Simulation summary

When Mg_5 on clean Si(100)-p(2×2) with buckled dimers (minimum-energy surface-parallel geometry) is calculated with r2SCAN+rVV10, the shortest Mg-Mg distance within the cluster is 3.03 Å, the shortest distance to a surface Si atom is 2.61 Å, the net Hirshfeld spin moment on the cluster is 0.1 μB and the adhesion energy against the free cluster frozen in this shape (positive if bound) is 9.83 eV.